First-principles data

tetragonal Sc₆CuAuAl₄ (I4/mmm, no. 139) by r²SCAN+SOC (remark: doubtful: the cell and its end members may not have kept one structure) => ΔH_mix relative to Sc₃CuAl₂ (P4/mmm) and Sc₃AuAl₂ (P4/mmm) 0.094 meV atom⁻¹